Computed values

Crystal & Symmetry & Functional & Energy separation to the next conduction band at the CBM [eV] & Smallest separation ΔE$_{min}$ to the next band for near-edge hole states [eV] & Minimum eigenvalue of the hole effective-mass tensor [m_0] & Maximum eigenvalue of the hole effective-mass tensor [m_0] & Energy separation between the VBM and the opposite-spin valence band edge [eV] & Splitting between the top two valence bands at the VBM [eV] \\
\hline
Sr$_{2}$OI$_{2}$ & Ibam & r²SCAN & 1.37 & 0.00 & 0.88 & 4.65 & 0.00 & 0.41 \\